Calculated properties

When Si on Al's site in θ-Al2O3 (C2/m) (charge 0, spin 1/2, on the Al site with 4 O at a mean 1.77 Å, about C1 symmetry, nucleus: Al with 4 O at 1.77 to 1.83 Å, 2.56 Å from the atom with the most spin) is calculated with HSE06 (remark: this charge is never the stable one; the isotropic part lacks core polarization), the principal ²⁷Al hyperfine value (smallest in size) is 129 MHz, the principal ²⁷Al hyperfine value (middle in size) is 129 MHz and the principal ²⁷Al hyperfine value (largest in size) is 175 MHz.
We ran HSE06 on a titanium–germanium defect pair (Ti_Al–Ge_Al) in 2H-aluminum nitride (charge +1, spin 1/2, about Cs symmetry, nucleus: Al with 4 N at 1.87 to 1.90 Å, 3.16 Å from the atom with the most spin, mean of 2 alike) (remark: the isotropic part lacks core polarization) and found that its principal ²⁷Al hyperfine value (smallest in size) is 9.18 MHz, its principal ²⁷Al hyperfine value (middle in size) is 9.67 MHz and its principal ²⁷Al hyperfine value (largest in size) is 12.3 MHz.